First-principles data

crystal & symmetry & case & method & remark & log10 of the vacancy-to-host-atom ratio at which half of the chlorine is trapped at 100 °C & log10 of the vacancy-to-host-atom ratio at which half of the chlorine is trapped at 400 °C & log10 of the vacancy-to-host-atom ratio at which half of the chlorine is trapped at 800 °C \\
\hline
TiAlN$_{2}$ & I4$_{1}$/amd & Cl at a vacancy trap on the Ti sublattice & r2SCAN+rVV10 on rescaled r2SCAN geometries & not checked against measurements; the small cell strains the interstitial, raising its energy; the lone vacancy reconstructs, with one Al atom moved from its own site to a site of Ti & -24.4 & -13.4 & -8.2 \\
V & Im$\bar{3}$m & Cl bound to a monovacancy & PBEsol on rescaled r2SCAN geometries & not checked against measurements; run without spin, though r2SCAN would give the crystal moments & -35.8 & -20.5 & -13.4 \\
Pd$_{2}$Si & P$\bar{6}$2m & Cl at a vacancy trap on the Pd sublattice, energetically preferred site on the Pd sublattice & r2SCAN & not checked against measurements & -19.0 & -11.0 & -7.3 \\
Ta$_{2}$AlC & P6$_{3}$/mmc & Cl at a vacancy trap on the Ta sublattice & RPBE on rescaled r2SCAN geometries & not checked against measurements & -22.9 & -13.1 & -8.5 \\
Ti$_{2}$CN & I4$_{1}$/amd & Cl at a vacancy trap on the C sublattice & PBEsol on rescaled r2SCAN geometries & not checked against measurements; the lowest interstitial has a host atom off its site, which may take a high barrier to reach; in the undisturbed crystal it would dissolve less, bind to vacancies much more strongly and perhaps move faster; the small cell strains the interstitial, raising its energy; the lone vacancy reconstructs, with one N atom moved from its own site to a site of C & -72.7 & -40.2 & -25.1 \\